DFT results

With r2SCAN+rVV10, we obtain for t-phase HfO$_2$ (space group P42/nmc) with 6.25 cation% Ba and 12.5 cation% Nb (σ = 0, single SQS configuration, Hf$_{26}$Nb$_4$Ba$_2$O$_{64}$) (remark: not checked against measurements; the tetragonal cell is distorted, and is tetragonal only on average; the cell is held, and may deform if free) a mean optical permittivity of 4.80.
Calculations on Sc-P co-doped m-HfO$_2$ (P21/c), 3.12 cat% Sc and 3.12 cat% P (σ = 0, single SQS configuration, Hf$_{30}$ScPO$_{64}$) with HSE06 (remark: not checked against measurements) yield a mean optical permittivity of 4.18.
Calculations on monoclinic (P21/c) Hf0.75Zr0.25O2 with Ga on 12.5% of the cation sites and compensating vacancies on 3.12% of the O sites (stress-free, one quasi-random Hf21Zr7Ga4O62 cell) with r²SCAN (remark: not checked against measurements) yield a mean optical permittivity of 4.48.
With HSE06, we obtain for Ga-V co-doped m-HfO$_2$ (P21/c), 9.38 cat% Ga and 9.38 cat% V (σ = 0, single SQS configuration, Hf$_{26}$Ga$_3$V$_3$O$_{64}$) (remark: not checked against measurements) a mean optical permittivity of 4.43.